First-principles data

crystal & symmetry & case & theory & result & measured \\
\hline
rock-salt PbTe & Fm-3m & (001) surface, 9.7 Å film & PW91 & electron affinity χ 3.55 eV & PbTe (Fm-3m): electron affinity = 4.7 eV \\
Hf2ZrTiN4 & Pmmm & O substituting for N (next to 4 Hf and 2 Ti), 1 in 16 & DFT (PBEsol) & cell parameter a 3.141 angstrom; unit cell dimension b 4.469 angstrom; c-axis length 6.277 angstrom; mean distance between the dopant and its 6 nearest neighbours 2.311 angstrom; relative change in volume per atom 0.146 % & - \\
Hf₃CN₂ & P3̄m1 & neutral C antisite on the N site (C_N), 24-atom supercell under +0.8% (0001) biaxial strain ({111} of the parent cubic lattice), pure-element chemical potentials & DFT (PBE) & defect formation energy 1.19 eV & - \\
ZrS₂ (zirconium disulphide) & Pca2₁ & - & PET-OMat-S (machine-learned potential) & cell volume per atom 20.3 A^3/atom & - \\